C10H6O2 in P-1 / r²SCAN+D3(BJ) / average electron effective mass: 2.19 m_0
Rb2Ag2ZrSe4 (rubidium silver zirconium selenide) in C222 / DFT (PBEsol) / average electron effective mass: 0.32 m_0